Simulation summary

monoclinic W2Mo8Cr (C2/m, no. 12), (100) face, slab thickness = 15.3 Å; BEEF-vdW; average DOS within approximately ±0.2 eV of the Fermi level 0.802 states/eV per atom
tetragonal ZrW4Mo5 (P4/mmm, no. 123), (110) face, slab thickness = 6.7 Å; vdW-DF3-opt2 (remark: doubtful); average DOS within approximately ±0.2 eV of the Fermi level 1.053 states/eV per atom
rhombohedral Pd2CuIn4 (R-3m, no. 166); r2SCAN; average DOS within approximately ±0.2 eV of the Fermi level 0.403 states/eV per atom
Pd2Zn3Al2 (C2/m), (100) surface, 8.7 Å film; r2SCAN; average DOS within approximately ±0.2 eV of the Fermi level 0.362 states/eV per atom
monoclinic Pt6Ag5 (C2/m, no. 12), (100) face, slab thickness = 7.4 Å; vdW-DF-C09; average DOS within approximately ±0.2 eV of the Fermi level 0.981 states/eV per atom
NbPd2, (110)-oriented film, thickness ≈ 9 Å, Ta substituted for the outermost Nb; PBEsol; average DOS within approximately ±0.2 eV of the Fermi level 0.772 states/eV per atom
tetragonal Y2Pd2In (P4/mbm, no. 127), (100) face, slab thickness = 15.3 Å; r2SCAN+SOC; average DOS within approximately ±0.2 eV of the Fermi level 0.569 states/eV per atom
monoclinic CoPd2 (C2/m, no. 12), (001) face, slab thickness = 11.9 Å; HISS (remark: doubtful: the cells may be in different spin or electronic states, so their differences needn't come from the stated change); average DOS within approximately ±0.2 eV of the Fermi level 0.236 states/eV per atom; electron spin polarization in an energy window around EF -19.50 %; largest local spin magnetic moment μ_spin 2.516 μ_B
CoNi2InSb (P-6m2), (11-20) surface, 4.1 Å film; SCAN+rVV10; average DOS within approximately ±0.2 eV of the Fermi level 0.990 states/eV per atom
tetragonal CsF2 (I4/mmm, no. 139); PBEsol; average DOS within approximately ±0.2 eV of the Fermi level 0.465 states/eV per atom; average band velocity magnitude at EF 4.929 10⁵ m/s
Ta5Ru, (010)-oriented film, approx. thickness: 14 Å, orientation: {110} (parent cubic basis); PBEsol; average DOS within approximately ±0.2 eV of the Fermi level 0.879 states/eV per atom
orthorhombic CaZnIn4 (Cmcm, no. 63), (110) face, slab thickness = 4.3 Å; HISS; average DOS within approximately ±0.2 eV of the Fermi level 0.355 states/eV per atom
RhPt2Ni2Al5, (110)-oriented film, thickness t ≈ 8 Å (ordered-cell indices), Ag substitution at the outermost Pt sites; PBEsol; average DOS within approximately ±0.2 eV of the Fermi level 0.437 states/eV per atom
tetragonal LaSc5Rh4 (P4/mmm, no. 123), (110) face, slab thickness = 9.1 Å; r2SCAN; average DOS within approximately ±0.2 eV of the Fermi level 0.766 states/eV per atom
orthorhombic Nb2B3 (Cmcm, no. 63); optPBE-vdW; average DOS within approximately ±0.2 eV of the Fermi level 0.287 states/eV per atom
tetragonal YPt2GaSi (P4/nmm, no. 129); PBEsol; average DOS within approximately ±0.2 eV of the Fermi level 0.526 states/eV per atom; GH 33.97 GPa; E_VRH 94.95 GPa; elastic constant C11 204.5 GPa; elastic constant C12 103.3 GPa; elastic constant C13 143.5 GPa